DFT results

Calculations on tetragonal CsSrMg2Sn2 (P4/nmm, no. 129) with r²SCAN+rVV10 yield a net spin moment of 0.0 Bohr magnetons per atom.
With r²SCAN, we obtain for a tetragonal MnTi4O10(211) slab (I4_1/a, no. 88) (on: cation) a cation-site H2O adsorption energy of -1.02 eV, a cation-site NH3 adsorption energy of -1.49 eV and a ΔΔE_ads(H2O − NH3) at a metal/metalloid ion site of 0.47 eV.
Calculations on triclinic RbLi5Mg3V4Si16O48 (P-1, no. 2) with r²SCAN yield a volume per atom of 13 A^3/atom.
Calculations on orthorhombic Cs3Pd4Sn2 (Fmmm, no. 69) with r²SCAN+rVV10 yield a computed band gap Eg of 0.0 eV.